Task: estimate the PBE result for the TiN gate on the HfO2/SiO2 dielectric bilayer (2.2 nm/0.7 nm) with 3 O-plane and 4 contact-plane sites unoccupied and a cap plane containing 2 aluminum and 1 zirconium atoms.
Answer: VT 0.523 V, log10 of the gate leakage current density -7.00 A/cm², sheet carrier concentration in the channel 2.29 10¹²/cm², effective workfunction 4.73 eV and W_sep 7.10 J m⁻²

Q: What does PBE give for the TiC/HfO2 (1.8 nm)/SiO2 (0.7 nm) stack with 1 Ti in the cap plane, 2 N in the O plane and 4 Hf in the contact plane?
A: The VT is -0.112 V, the effective workfunction is 4.09 eV and the W_sep is 6.23 J m⁻².